Crystal, Space group, observed, Method, Remark, Result
Nb3Fe20B6, Fm-3m, -, r2SCAN, -, max. atomic moment 2.47 μ_B; magnetization 1.60 T; abs((N_↑ − N_↓)/(N_↑ + N_↓)) at EF 55 %; energy of the lowest non-ferromagnetic order relative to the ferromagnetic state 152 meV per magnetic atom
BaPbMnS4, Fdd2, -, r2SCAN+rVV10, -, max. atomic moment 4.12 μ_B; magnetization 0.00 T; energy of the lowest non-ferromagnetic order relative to the ferromagnetic state -18 meV per magnetic atom
LiVHP3O10, Pca21, -, r2SCAN+U+rVV10, the magnetic order is undecided, max. atomic moment 1.54 μ_B; magnetization 0.11 T; energy of the lowest non-ferromagnetic order relative to the ferromagnetic state 0.0 meV per magnetic atom
inverse spinel NiFe2O4, Imma, "NiFe2O4 (Fd-3m): saturation magnetisation = 0.335 T; NiFe2O4 (inverse spinel, Fd-3m): ordered moment = 4.73 μB (for Fe, octahedral B site, neutron diffraction)", r2SCAN+U, -, max. atomic moment 3.96 μ_B; magnetization 0.32 T